- KBS2 in R-3c: r²SCAN net magnetic moment μ 0.00 Bohr magnetons per atom
- orthorhombic silver aluminum telluride in Ibam: r²SCAN+rVV10 net magnetic moment μ 0.00 Bohr magnetons per atom
- orthorhombic LaGeBi in Cmcm: LDA net magnetic moment μ 0.00 Bohr magnetons per atom
- monoclinic HgTeSe2 in C2/m: r²SCAN+rVV10 net magnetic moment μ 0.00 Bohr magnetons per atom
- triclinic Ag2HgSnTeS3 in P1: HSEsol net magnetic moment μ 0.00 Bohr magnetons per atom
- trigonal YTiSbO6 in P312: r²SCANh net magnetic moment μ 0.00 Bohr magnetons per atom
- orthorhombic Sr3Ag2O5 in Immm: HSE06 net magnetic moment μ 0.00 Bohr magnetons per atom
- monoclinic Pb2HfZrO6 in Cm: r²SCAN net magnetic moment μ 0.00 Bohr magnetons per atom
- cubic Ta2WOs in Fm-3m: r²SCAN net magnetic moment μ 0.00 Bohr magnetons per atom
- tetragonal ZrOTe in P4/nmm: r²SCAN net magnetic moment μ 0.00 Bohr magnetons per atom
- orthorhombic Ti4Mn3Pt in Pmmm: r²SCAN net magnetic moment μ 0.11 Bohr magnetons per atom
- trigonal Au3In2 in P-3m1: vdW-DF-cx net magnetic moment μ 0.00 Bohr magnetons per atom
- tetragonal Rb2Bi2O5 in P4/mmm: r²SCAN+rVV10 net magnetic moment μ 0.00 Bohr magnetons per atom
- ZnVO(SeO3)2 in P21/c: r²SCAN+U (remark: the magnetic order is undecided) net magnetic moment μ 0.05 Bohr magnetons per atom
- TbNbRu2 in P4/mmm: r²SCAN (remark: 4f moments left out) net magnetic moment μ 0.00 Bohr magnetons per atom
- rhombohedral K2VTe3O12 in R-3m: r²SCAN (remark: the magnetic order is undecided) net magnetic moment μ 0.06 Bohr magnetons per atom
- triclinic HfSe2S in P-1: r²SCAN net magnetic moment μ 0.00 Bohr magnetons per atom
- rhombohedral YCu3Se3 in R-3: HSE06 net magnetic moment μ 0.00 Bohr magnetons per atom
- trigonal Sc3Zr2N4 in P-3m1: rev-vdW-DF2 net magnetic moment μ 0.00 Bohr magnetons per atom
- stannite copper zinc germanium sulfide in I-42m: r²SCAN net magnetic moment μ 0.00 Bohr magnetons per atom
- trigonal InGeS3 in P-31m: r²SCAN+rVV10 net magnetic moment μ 0.00 Bohr magnetons per atom
- cubic Y3Ni6Al2 in Im-3m: r²SCAN net magnetic moment μ 0.00 Bohr magnetons per atom
- Gd3Ir7B2 in R-3m: r²SCAN net magnetic moment μ 1.79 Bohr magnetons per atom
- NaZnGe in Imm2: r²SCAN net magnetic moment μ 0.00 Bohr magnetons per atom
- orthorhombic Ba2YInSe5 in Cmc21: r²SCAN net magnetic moment μ 0.00 Bohr magnetons per atom
- monoclinic CaLaCrTiO6 in P21: r²SCAN+U net magnetic moment μ 0.00 Bohr magnetons per atom
- NiAs-type MnSe in P63/mmc: r²SCAN net magnetic moment μ 0.00 Bohr magnetons per atom
- cubic Mn4Ir7Ge6 in Im-3m: r²SCAN (remark: the magnetic order is undecided) net magnetic moment μ 1.09 Bohr magnetons per atom
- hexagonal TiPdGe in P-62m: r²SCAN net magnetic moment μ 0.00 Bohr magnetons per atom
- tetragonal lead bismuth oxyiodide in I4mm: r²SCAN+rVV10 net magnetic moment μ 0.00 Bohr magnetons per atom
- Li3Cr2VO6 in C2/m: r²SCAN+U net magnetic moment μ 0.00 Bohr magnetons per atom
- orthorhombic LaY2Ge4 in Immm: r²SCAN net magnetic moment μ 0.00 Bohr magnetons per atom